With r²SCAN, we obtain for spinel zinc gallate a max. principal κL (300 K, BTE, r2SCAN) of 23.79 W/m·K. Calculations on Sr5CaO6 (C2/m) with Boltzmann equation in the hybrid HSE06 yield a κL anisotropy (max/min) at 300 K from the HSE06 phonon BTE of 1.24, a lowest principal lattice thermal conductivity (LTC) at 300 K from an HSE06 phonon BTE calculation of 5.27 W/m·K, a HSE06-BTE average phonon linewidth normalized by frequency at 300 K of 3.18 %, a direction-averaged lattice thermal conductivity κ_lat at 300 K from the HSE06 phonon BTE of 5.76 W/m·K and an orientation-averaged phonon thermal conductivity at 300 K for a crystallite size of 20 nm, calculated with the HSE06 hybrid functional of 2.37 W/m·K. With r²SCAN, we obtain for Gd5Y3O12 (#24) a piezoelectric charge coefficient d33 along the direction of its maximum of 0.0 pC/N, a maximum longitudinal piezoelectric constant e33 of 0.00 C/m², a maximum e31,f of 0.00 C/m², a dh of 0.0 pC/N and a maximum shear-mode piezoelectric charge coefficient of 0.1 pC/N. With r²SCAN, we obtain for ScAlCO (#166) a max. principal κL (300 K, BTE, r2SCAN) of 17.59 W/m·K. Calculations on Al4TiO8 (C2/m) with r²SCAN yield a calculated density of 3.57 g/cm³, a ΔE vs. competing phases of 21 meV per atom and an E_coh per atom of 6.50 eV atom⁻¹. Calculations on CdZn4O5 (#119) with r²SCAN yield a maximum thickness-mode coupling k_t² for longitudinal bulk acoustic waves of 6.0 %, a piezoelectric charge coefficient d33 along the direction of its maximum of 11.3 pC/N, a maximum longitudinal piezoelectric constant e33 of 1.10 C/m², a maximum e31,f of 1.21 C/m², a maximum piezoelectric voltage constant g33 of 102.6 mV m/N and a max. harvester FoM e31,f²/ε of 15.1 GPa. With a fit to the RPA's screening (on r2SCAN's bands), we obtain for Rb3AlO3 (#12) an inverse screening length μ of 1.32 Å⁻¹. With Meep, on r2SCAN, we obtain for alpha-Ta2C (P-3m1) a wire-grid PER at 248 nm of 36.7 dB and a transmittance of the wire-grid polariser at a wavelength of 248 nm of 43 %. Calculations on Rb2PO3 (#12) with r2SCAN+rVV10 yield a magnetic moment of 0.0 μB/atom. With r²SCAN, we obtain for GaZr3N4 (#221) a G-modulus of 121 GPa and a tensile modulus of 311 GPa. Calculations on Dy6Fe2In (#71) with r²SCAN yield a calculated density of 8.61 g/cm³ and a total DOS at the Fermi energy of 0.76 per eV per atom. With r2SCAN+rVV10, we obtain for Nd3AsSe2 (#71) a B0 of 80 GPa. Calculations on Al2VO5 (Cmcm) with HSE06 (remark: the magnetic order is undecided) yield a magnetic moment of 0.1 μB/atom. With rev-vdW-DF2, we obtain for Sc2NCl2 (#164) a magnetic moment of 0.0 μB/atom. With r2SCAN+rVV10, we obtain for the alpha-magnesium orthogermanate(100) surface an ionization potential of 5.9 eV. With G0W0 from r2SCAN, with spin-orbit coupling where it matters, averaged at 300 K, over all directions, we obtain for Ga2GeSe (#122) a ⟨mh*⟩ (G₀W₀) of 0.581 m_0. With r2SCAN+U, we obtain for MgV3O7 (Pnma) (remark: without scattering by spins) a directionally averaged isotopically pure lattice thermal conductivity κ_lat at 300 K from the Boltzmann transport equation with r²SCAN+U of 2.38 W/m·K. With Meep, on r2SCAN+D4 with the gap of HSE06, we obtain for rhombohedral germanium selenide (#160) a wire-grid PER at 248 nm of 26.7 dB and a transmittance of the wire-grid polariser at a wavelength of 248 nm of 52 %. Calculations on BaSrMgP2 (#36) (temperature: 300) with r2SCAN+rVV10 yield a lattice contribution to the c-axis thermal conductivity at 300 K from Boltzmann transport theory at the r2SCAN level of 3.10 W/m·K. Calculations on Cu2ZnSnTe3Se (Cm) with r2SCAN+rVV10 (remark: without scattering by electrons) yield a r2SCAN phonon thermal conductivity in the a direction at 300 K from Boltzmann transport theory of 8.32 W/m·K, a b-axis κl at T = 300 K obtained by solving the BTE with the r²SCAN functional of 8.15 W/m·K, a lattice contribution to the c-axis thermal conductivity at 300 K from Boltzmann transport theory at the r2SCAN level of 7.72 W/m·K, an average lattice thermal conductivity κL at 300 K without isotope scattering (Boltzmann transport equation, r2SCAN) of 8.06 W/m·K and a max. principal κL (300 K, BTE, r2SCAN) of 8.33 W/m·K. Calculations on CuZnAlTe3 (#8) (temperature: 300) with Boltzmann equation in PET-MAD, on a structure that the potential relaxed and DFT didn't yield a MLIP-BTE fraction of phonon thermal conductivity arising from intermode tunneling at 300 K of 0.52 %, a four-phonon scattering fraction for heat-carrying phonons at 300 K (BTE, MLIP) of 15.6 %, a thermal-conductivity-weighted median phonon mean free path at 300 K from the BTE with a machine-learning interatomic potential of 160.8 nm, a phonon thermal conductivity along a at 300 K from the BTE with MLIP force constants of 10.37 W/m·K, a lattice thermal conductivity along the b axis at 300 K from the Boltzmann transport equation with a machine-learning potential of 11.00 W/m·K and a κL,c(300 K) from MLIP + phonon BTE of 10.13 W/m·K. Calculations on NdSiSe3 (#14) with r2SCAN+rVV10 yield a calculated density of 5.39 g/cm³ and a ΔE vs. competing phases of -32 meV per atom. With r2SCAN+rVV10, we obtain for Hf2CSe (P63/mmc) a G-modulus of 123 GPa and a tensile modulus of 297 GPa. With r²SCAN, we obtain for D019 Co3Pt (P63/mmc) a formation enthalpy of -0.1 eV atom⁻¹. Calculations on MnPd4 (#65) with r2SCAN, at 300 K with vibrations yield a r2SCAN volume at 300 K including vibrational effects of 15.05 Å^3/atom. With r²SCAN, we obtain for Mn5Ga6 (C2/m) a calculated density of 6.96 g/cm³, a ΔE vs. competing phases of 40 meV per atom, an E_coh per atom of 3.20 eV atom⁻¹ and a total DOS at the Fermi energy of 0.47 per eV per atom. With r2SCAN+rVV10, we obtain for the (101) surface of ZnIn2GeAs4 (I-42m) a surface energy γ of 0.8 J m⁻². With vdW-DF3-opt2, we obtain for 1T-zirconium diselenide (#164) a formation enthalpy of -1.4 eV atom⁻¹. With r²SCAN, we obtain for Ca2SnO4 (calcium orthostannate) (#55) an ε∞ of 3.66, a lowest optical phonon frequency at Γ of 107 cm^-1 and a max. Gamma-point phonon frequency (incl. LO/TO splitting) of 653 cm^-1. Calculations on NaLiSe (Pnma) with r2SCAN+rVV10 yield a magnetic moment of 0.0 μB/atom. With r2SCAN+rVV10, we obtain for Nd2InGa2 (#127) a calculated density of 7.33 g/cm³, a ΔE vs. competing phases of 12 meV per atom and a total DOS at the Fermi energy of 0.66 per eV per atom. Calculations on ScHfPt6 (#194) with r²SCAN yield a formation enthalpy of -1.1 eV atom⁻¹.